compound; symmetry; system; method; Bader charge of the Si atom (defect charge +2) [e]; Bader charge of the Si atom (defect charge +1) [e]; Bader charge of the Si atom (defect charge 0) [e]; Bader charge of the Si atom (defect charge -2) [e]
MgZnSe₂; P4̄m2, no. 115; Si in an interstitial position (Siᵢ), ordered alloy; r2SCAN+rVV10; 0.64; 0.55; 0.28; -0.57